formula  functional  remark  result
isolated Sb adatom at the A-type step (square microfacet) of Co(0001)  transition-state theory on r2SCAN+rVV10 with RPBE's prefactor  this method missed its lab check on barriers  per-path rate constant for interlayer hopping down the step at 25 °C 0.25 s⁻¹; per-path rate constant for interlayer hopping down the step at 100 °C 90 s⁻¹; per-path rate constant for interlayer hopping down the step at 250 °C 73000 s⁻¹; per-path rate constant for interlayer hopping down the step at 400 °C 3e+06 s⁻¹
isolated Hf adatom at the A-type step (square microfacet) of Ti(0001)  transition-state theory on r2SCAN+rVV10 with PBEsol's prefactor  this method missed its lab check on barriers  per-path rate constant for interlayer hopping down the step at 25 °C 3.9e-13 s⁻¹; per-path rate constant for interlayer hopping down the step at 100 °C 3.2e-08 s⁻¹; per-path rate constant for interlayer hopping down the step at 250 °C 0.013 s⁻¹; per-path rate constant for interlayer hopping down the step at 400 °C 16 s⁻¹
isolated Zn adatom at the A-type step (square microfacet) of Os(0001)  transition-state theory on PBEsol with r2SCAN+rVV10's prefactor  the same calculation in r2SCAN+rVV10 missed its lab check on barriers; only a scale, as the barrier is under 3 kT  per-path rate constant for interlayer hopping down the step at 25 °C 2.5e+11 s⁻¹; per-path rate constant for interlayer hopping down the step at 100 °C 3.8e+11 s⁻¹; per-path rate constant for interlayer hopping down the step at 250 °C 5.9e+11 s⁻¹; per-path rate constant for interlayer hopping down the step at 400 °C 7.6e+11 s⁻¹
a single W adatom at a close-packed step of Ir(100)  transition-state theory on r2SCAN+rVV10  this method missed its lab check on barriers; the adatom is metastable, as it's lower once it enters or rearranges the surface  per-path rate constant for interlayer hopping down the step at 25 °C 8.8e-24 s⁻¹; per-path rate constant for interlayer hopping down the step at 100 °C 1.2e-16 s⁻¹; per-path rate constant for interlayer hopping down the step at 250 °C 1.6e-08 s⁻¹; per-path rate constant for interlayer hopping down the step at 400 °C 0.00051 s⁻¹
Ir monomer at a close-packed step on Pt(100)  transition-state theory on PBEsol with r2SCAN+rVV10's prefactor  the same calculation in r2SCAN+rVV10 missed its lab check on barriers; the adatom is metastable, as it's lower once it enters or rearranges the surface; functionals disagree on its spin  per-path rate constant for interlayer hopping down the step at 25 °C 2.3e-15 s⁻¹; per-path rate constant for interlayer hopping down the step at 100 °C 6.1e-10 s⁻¹; per-path rate constant for interlayer hopping down the step at 250 °C 0.00095 s⁻¹; per-path rate constant for interlayer hopping down the step at 400 °C 2.6 s⁻¹
adsorbed Ag monomer at a type-B step (triangular microfacet) on Au(111)  transition-state theory on RPBE with r2SCAN+rVV10's prefactor  the same calculation in r2SCAN+rVV10 missed its lab check on barriers  per-path rate constant for interlayer hopping down the step at 25 °C 2.3e+08 s⁻¹; per-path rate constant for interlayer hopping down the step at 100 °C 1.4e+09 s⁻¹; per-path rate constant for interlayer hopping down the step at 250 °C 1e+10 s⁻¹; per-path rate constant for interlayer hopping down the step at 400 °C 3.2e+10 s⁻¹
adsorbed Hf monomer at a type-B step (triangular microfacet) on Rh(111)  transition-state theory on PBEsol  the same calculation in r2SCAN+rVV10 missed its lab check on barriers  per-path rate constant for interlayer hopping down the step at 25 °C 5e-07 s⁻¹; per-path rate constant for interlayer hopping down the step at 100 °C 0.0026 s⁻¹; per-path rate constant for interlayer hopping down the step at 250 °C 47 s⁻¹; per-path rate constant for interlayer hopping down the step at 400 °C 11000 s⁻¹
adsorbed Nb monomer at a type-B step (triangular microfacet) on Pd(111)  transition-state theory on RPBE with PBEsol's prefactor  the same calculation in r2SCAN+rVV10 missed its lab check on barriers; the adatom is metastable, as it's lower once it enters or rearranges the surface; the slab's magnetism may be an artefact  per-path rate constant for interlayer hopping down the step at 25 °C 2.6e-09 s⁻¹; per-path rate constant for interlayer hopping down the step at 100 °C 4.5e-05 s⁻¹; per-path rate constant for interlayer hopping down the step at 250 °C 3.1 s⁻¹; per-path rate constant for interlayer hopping down the step at 400 °C 1500 s⁻¹
single Al adatom at a B-type step on Al(111) with Ni in every other edge site  transition-state theory on RPBE with r2SCAN+rVV10's prefactor  the same calculation in r2SCAN+rVV10 missed its lab check on barriers; the adatom is metastable, as it's lower once it enters or rearranges the surface; probably depends on the cell's size; the clean slab's structure differs between functionals; the added element's arrangement is assumed  per-path rate constant for interlayer hopping down the step at 25 °C 8.2e+09 s⁻¹; per-path rate constant for interlayer hopping down the step at 100 °C 2.8e+10 s⁻¹; per-path rate constant for interlayer hopping down the step at 250 °C 1.1e+11 s⁻¹